{"formula": "aqueous reaction Si(OCH3)2(CH2CH2CH3)-OCH3 + OH⁻ (Si–O bond scission)", "case": "3 further explicit waters, etchant at 1 mol/L, associative path", "xc": "ωB97M-V/SMD//B3LYP-D4", "remark": "this method missed its lab check", "Δ‡G at 25 °C (greatest increase from the reactants or any preceding local minimum) [kJ mol⁻¹]": 78.5, "log10 of the Eyring rate constant per bond (s⁻¹) at 25 °C and 1 M etchant": -1.0, "decimal logarithm of the second-order Eyring rate coefficient per bond in dm³ mol⁻¹ s⁻¹ at 25 °C and infinite dilution": -1.0}
{"formula": "adsorbate-free monoclinic HfO2(-111) surface", "case": "ordered monolayer of the thiol C12H23F3S (R-SH → RS* + H*, R = 12,12,12-trifluorododecyl, H* on a surface anion), 2.29 molecules per nm², 1 per cell", "xc": "r2SCAN+rVV10 on rev-vdW-DF2 geometries", "remark": "this kind of calculation missed its lab check; such changes were mostly too negative", "work function change upon coating (vacuum level shift, no band bending) [eV]": -0.40}